Within r2SCAN+rVV10, O vacancy near the amorphous HfO2/amorphous InGaZnO4 interface (0.5 Å into the amorphous InGaZnO4 from interface 2, total charge 0, reaction: the O vacancy + H2 → 2 H on its cations) (remark: one path at one site in one model; the H2 is bound to the site; the start is hardly a minimum; the reactants have a lower arrangement; not checked against measurements) is found to have an energy barrier from the initial state to the transition state of 0.03 eV and a reaction energy of -0.58 eV.

The reaction B-N + H2O → B-OH + H-N of one molecule with one B-N bond in amorphous Si28B24N54C8H10 cell representing SiBCN with 8 at.% H (at one 1.51 Å bond picked as typical, with the attacked B bonded to 2 N and 1 C, and the leaving N to 1 B and 2 Si at angles of 124° and 140° to the bond) was studied in PBE0-D3(BJ) on r2SCAN+rVV10 geometries (remark: the same calculation in r2SCAN+rVV10 missed its lab check on reaction energies; the glass is a bond-switching model; this glass's gap and easiest reactions may be those of defects), where its net reaction energy E_rxn (reference: molecule in vacuum and empty glass matrix, negative values favorable) equals -0.62 eV.

Sc on Zr's site next to interstitial H in monoclinic ZrO2 [P21/c] (charge 0, C1 symmetry, local vibrational mode: the highest of 3, mainly a stretch of O-H) was studied in r2SCAN, where its fractional contribution of the defect's hydrogen atom to the kinetic energy of the mode equals 0.94 and its fraction of the mode's kinetic energy on one O atom 0.98 Å from the defect H atom equals 0.06.

Al(CH3)2Cl2_ads → Al(CH3)2Cl_ads + Cl_ads on aluminum-terminated Al3Ti(110) was studied in RPBE//rev-vdW-DF2 (remark: the saddle is mainly another motion than the bond's breaking), where its activation barrier relative to the adsorbed reactant equals 0.61 eV.